Simulation summary

Q: What does r2SCAN give for IrRhRuV (space group Pmmm)?
A: The volume is 13.6 Å³/atom.

Task: estimate the r2SCAN result for Ni2O3 (space group R-3c).
Answer: bulk modulus 235 GPa

Q: What does PBEsol give for AuMoNbV (space group P4/nmm)?
A: The energy of formation is -0.05 eV/atom.

Q: What does r2SCAN give for Ge4HfMnNiZn2 (space group Amm2)?
A: The energy of formation is -0.26 eV/atom.

Q: What does r2SCAN give for BaN4Ti2Zn (space group Ama2)?
A: The energy of formation is -1.28 eV/atom.

Task: estimate the HSE06 result for Rb12GaGe4VS18 (space group Cm).
Answer: calculated band gap 2.53 eV

Task: estimate the r2SCAN result for Be2GeON2 (space group P63mc).
Answer: density 4.37 g/cm³, energy above competing phases 69 meV/atom and cohesive energy 5.42 eV/atom

Task: estimate the PBEsol result for the (011) facet of MnP-type platinum monogermanide.
Answer: surface energy 1.09 J/m2

Task: estimate the r2SCAN result for O4Rh2Sr (space group I41/amd) (spin-restricted).
Answer: density 6.70 g/cm³ and cohesive energy 4.97 eV/atom

Q: What does r2SCAN give for CoLuTl2 (space group Pmma)?
A: The calculated band gap is 0.00 eV.

Task: estimate the r2SCAN result for the (001) facet of Cr3O12Sc2 (space group P1).
Answer: surface energy 0.04 J/m2

Q: What does HSE06 give for BaF12V2 (space group R-3m)?
A: The energy of formation is -3.10 eV/atom.

Q: What does r²SCAN+rVV10 give for As4Co3CuTa (space group P4/nmm)?
A: The energy of formation is 0.01 eV/atom.

Task: estimate the r²SCAN+U result for Ca3O7V2 (space group Cmc21).
Answer: net moment 0.00 μB/atom

Q: What does r2SCAN give for AsIrSr (space group I41md)?
A: The shear modulus is 38 GPa and the Young's modulus is 102 GPa.

Q: What does r²SCAN+rVV10 give for magnesium tetraborate (MgB4O7) (space group Pmn21)?
A: The energy of formation is -2.61 eV/atom.

Q: What does r2SCAN give for Mn8Si (space group P1)?
A: The largest atomic moment is 3.42 μB, the magnetisation is 0.00 T and the size of the spin polarisation at Fermi level is 0.00 %.

Q: What does r²SCAN+rVV10 give for GeIn2Se5 (space group R-3m)?
A: The volume is 24.0 Å³/atom.

Q: What does r²SCAN+rVV10 give for Ga3Te2 (space group P63/mmc)?
A: The energy of formation is -0.11 eV/atom.

Task: estimate the r²SCAN+rVV10 result for La2CoSb3 (space group P-1) (remark: the magnetic order is undecided).
Answer: largest atomic moment 2.03 μB, magnetisation 0.13 T and size of the spin polarisation at Fermi level 27 %

Task: estimate the r²SCAN+U result for Cu2MoO5 (space group C2/m) (remark: the magnetic order is undecided).
Answer: largest atomic moment 0.70 μB, magnetisation 0.11 T and lead of parallel spins over the best other order -6 meV per magnetic atom

Q: What does r2SCAN give for Ba8Nb7O24 (space group P3m1) (remark: the magnetic order is undecided)?
A: The largest atomic moment is 0.10 μB, the magnetisation is 0.01 T and the size of the spin polarisation at Fermi level is 16 %.

Task: estimate the r2SCAN result for Rh3Te8 (space group R-3).
Answer: shear modulus 47 GPa and Young's modulus 113 GPa

Task: estimate the r2SCAN result for Co2SiZn (space group P4/mmm).
Answer: net moment 0.00 μB/atom

Q: What does r²SCAN+U give for Cu3O10Re2 (space group R-3m)?
A: The energy of formation is -1.33 eV/atom.

Task: estimate the HSE06 result for TlFeTe2 (space group P21/c).
Answer: calculated band gap 1.16 eV
In the lab, TlFeTe2 (phase not stated) shows a band gap of 0.42 eV (electrical conductivity vs temperature).

Q: What does r2SCAN give for BaCuO3Y (space group C2/m)?
A: The calculated least direct gap is 2.59 eV.

Task: estimate the r2SCAN result for CdZnSe2 (space group I-42d).
Answer: volume 25.6 Å³/atom

Q: What does r2SCAN give for ScBeCH (space group P63mc)?
A: The density is 3.12 g/cm³, the energy above competing phases is 35 meV/atom, the cohesive energy is 4.98 eV/atom and the states at Fermi level is 0.04 per eV per atom.

Q: What does r2SCAN give for the (331) surface of Au (space group Fm-3m)?
A: The surface energy is 1.00 J/m2.
As measured, Au (Fm-3m) has a mean surface energy of 1.35 J/m² (solid-vapor).

Task: estimate the r2SCAN result for TiMo3Sn2 (space group P42/mmc).
Answer: net moment 0.00 μB/atom

Q: What does r2SCAN give for B2Pd3 (space group Pmn21)?
A: The volume is 12.4 Å³/atom.